Computed values

Task: estimate the r²SCAN result for tetragonal LaYCuAg (space group P4mm, No. 99).
Answer: principal EFG component Vzz at the Cu site 0.06 ×10²¹ V/m², ηQ(Cu) 0.00, modulus of the copper nuclear quadrupole coupling e²Qq/h 0.326 MHz, position of the highest-frequency peak in the copper NQR spectrum 0.163 MHz, principal EFG component Vzz at the Ag site -2.26 ×10²¹ V/m² and ηQ(Ag) 0.00

Q: What does r²SCAN give for ThCu4Al8 (space group I4/mmm)?
A: The bare conduction-electron plasma energy Ep is 4.30 eV, the minimum unscreened plasma energy over polarizations is 4.25 eV, the lowest bulk plasmon energy is 16.09 eV, the −ε′/ε″ (633 nm) is 0.41, the solar absorptance at zero transmittance is 29 % and the daylight transmittance of a 10 nm film is 15 %.

Q: What does r2SCAN+U+rVV10 give for triclinic CaCo2Mn4O12 (space group P1, No. 1)?
A: The formation energy from the elements is -1.82 eV atom⁻¹.

Task: estimate the r2SCAN+rVV10 result for rhombohedral KCeSe2 (space group R-3m, No. 166).
Answer: mean atomic volume 31.1 Å³ per atom

Q: What does r²SCAN give for orthorhombic LaPd2Au3 (space group Imm2, No. 44)?
A: The ε1 at 633 nm is 0.62 and the ε″(633 nm) is 27.

Task: estimate the r²SCAN result for orthorhombic BaSb2O6 (barium metaantimonate) (space group Fddd, No. 70).
Answer: computed lowest direct bandgap including spin-orbit interaction 3.17 eV

Q: What does r2SCAN+U give for cubic Ba2ScNpO6 (space group Fm-3m, No. 225)?
A: The computed energy band gap is 1.69 eV.

Task: estimate the r2SCAN+rVV10 result for hexagonal Ca2La3Bi3 (space group P63/mcm, No. 193).
Answer: 5d orbital population per La atom (occupied states) 2.2, centroid of the occupied La 5d PDOS (EF = 0) -1.81 eV, 4f orbital population per La atom (occupied states) 0.1, centroid of the occupied La 4f PDOS (EF = 0) -1.76 eV, 6s orbital population per Bi atom (occupied states) 1.7 and centroid of the occupied Bi 6s PDOS (EF = 0) -11.19 eV